DFT results

When the (010) surface of Sr2CeIrO6 (P21/c) (8.8 Å film) is calculated with r2SCAN meta-GGA, the magnetic moment is 0.1 μ_B/atom.

We ran HSE06 hybrid DFT on LiVF4 (0 1 0) (#65) (10.0 Å slab) and found that its magnetic moment is 0.3 μ_B/atom.